Computed values

amorphous Si45B37N18 at 2.664 g/cm³ by r2SCAN+rVV10 (remark: a learned potential made the glass) → Young's modulus 204.301 GPa, mean coordination 4.327, mean bond length 1.942 Å, formation energy -0.082 eV/atom, pressure 2.473 GPa
glassy C$_{94}$Si$_{6}$ (density 3.417 g/cm³) by r2SCAN+rVV10 (remark: a learned potential made the glass) → Young's modulus 816.971 GPa, mean coordination 3.967, mean bond length 1.580 Å, formation energy 0.612 eV/atom, pressure 17.721 GPa
amorphous C81H19 at 2.819 g/cm³ by r2SCAN+rVV10 (remark: a learned potential made the glass) → Young's modulus 553.199 GPa, mean coordination 3.627, mean bond length 1.504 Å, formation energy 0.430 eV/atom, pressure 18.280 GPa
glassy Si$_{22}$B$_{27}$N$_{27}$H$_{24}$ (density 2.616 g/cm³) by r2SCAN+rVV10 (remark: a learned potential made the glass) → Young's modulus 218.721 GPa, mean bond length 1.741 Å, formation energy -0.393 eV/atom, pressure 10.502 GPa
glassy C$_{67}$H$_{33}$ (density 2.518 g/cm³) by r2SCAN+rVV10 (remark: a learned potential made the glass) → Young's modulus 403.302 GPa, mean coordination 3.631, mean bond length 1.502 Å, formation energy 0.290 eV/atom, pressure 19.554 GPa
glassy B$_{62}$H$_{38}$ (density 1.888 g/cm³) by r2SCAN+rVV10 (remark: a learned potential made the glass) → Young's modulus 182.025 GPa, mean coordination 6.198, mean bond length 1.763 Å, formation energy 0.084 eV/atom, pressure 13.952 GPa
amorphous Si88H12 at 2.372 g/cm³ by r2SCAN+rVV10 (remark: a learned potential made the glass) → Young's modulus 115.244 GPa, mean bond length 2.331 Å, formation energy 0.250 eV/atom, pressure 3.973 GPa
glassy Si$_{87}$N$_{13}$ (density 2.238 g/cm³) by r2SCAN+rVV10 (remark: a learned potential made the glass) → Young's modulus 114.791 GPa, mean coordination 3.817, mean bond length 2.264 Å, formation energy 0.054 eV/atom, pressure -3.557 GPa
amorphous Si67N33 at 2.591 g/cm³ by r2SCAN+rVV10 (remark: a learned potential made the glass) → Young's modulus 166.564 GPa, mean coordination 3.650, mean bond length 2.035 Å, formation energy -0.461 eV/atom, pressure -2.045 GPa
amorphous Si74N20C6 at 2.203 g/cm³ by r2SCAN+rVV10 (remark: a learned potential made the glass) → Young's modulus 119.423 GPa, mean bond length 2.140 Å, formation energy -0.056 eV/atom, pressure -5.833 GPa
glassy C$_{61}$Si$_{39}$ (density 2.719 g/cm³) by r2SCAN+rVV10 (remark: a learned potential made the glass) → Young's modulus 273.044 GPa, mean bond length 1.848 Å, formation energy 0.372 eV/atom, pressure -6.381 GPa
glassy Si$_{23}$C$_{70}$H$_{7}$ (density 2.629 g/cm³) by r2SCAN+rVV10 (remark: a learned potential made the glass) → Young's modulus 237.901 GPa, mean coordination 3.571, mean bond length 1.718 Å, formation energy 0.473 eV/atom, pressure 3.567 GPa